First-principles data

1. ZnCuAl4O8 (F-43m), at 8 GPa: GGA-PBEsol density of states within about 0.4 eV of the Fermi level 0.242 states/eV per atom, spin polarisation near the Fermi level -78.14 %, largest spin moment on one atom 0.606 μB
2. AuAg₂Sn₃ (P6₃/mmc), on the lattice of AuCu2Sn3: WC density of states within about 0.4 eV of the Fermi level 0.313 states/eV per atom
3. Ba2Ir3O8 (C2/m): v2-sregTM density of states within about 0.4 eV of the Fermi level 0.467 states/eV per atom
4. Al₈SiCN₄S₂ (Amm2), -1.5% uniaxial strain along [100]: HSE density of states within about 0.4 eV of the Fermi level 0.073 states/eV per atom
5. Ag₂Sb₂MnS₆ (C2/m): LDA density of states within about 0.4 eV of the Fermi level 0.403 states/eV per atom, spin polarisation near the Fermi level 41.15 %, largest spin moment on one atom 3.742 μB
6. Ti₂PtAl₃ (P6₃/mmc): SCAN density of states within about 0.4 eV of the Fermi level 0.581 states/eV per atom, spin polarisation near the Fermi level -14.45 %, largest spin moment on one atom 0.897 μB
7. PbSi₅C₃Ge₃ (P3m1): GGA-PBEsol density of states within about 0.4 eV of the Fermi level 0.280 states/eV per atom
8. V₇Cr₆ (R-3m), +3% biaxial strain in the (0001) plane: GGA-PBEsol (remark: doubtful: the average over energy may be far from the value at the Fermi level itself, and can even change the other way) density of states within about 0.4 eV of the Fermi level 1.046 states/eV per atom